Simulation summary

Within TASK on r2SCAN geometries, beta-Ga2O3 (C2/m) containing 1.6×10²¹ phosphorus atoms per cubic centimeter in place of 4.17% of its gallium atoms (periodic array of neutral dopants, site beside 4 O, at the undoped r2SCAN lattice, site symmetry m, no spin-orbit coupling) (remark: not checked against measurements; another form is close in energy, and other methods may prefer it) is found to have a conduction band velocity renormalization v/v_undoped at the nominal Fermi level for one electron per dopant (corrected for Brillouin-zone folding) of 0.95, a Bloch character of the unfolded conduction band at the filling level for one electron per dopant atom of 78 %, a site-projected CB weight on P (at the filling level for 1 electron/dopant) of 2.8 % and a pre-doping CB weight on the replaced atom at EF for 1 e⁻ per dopant of 2.2 %.